Simulation summary

Formula; Symmetry; Method; Energy of mixing from CsK2Br3 and CsK2I3 in the I4/mmm structure [meV/atom]
Cs2K4I5Br; Amm2, #38; HSE; 8.504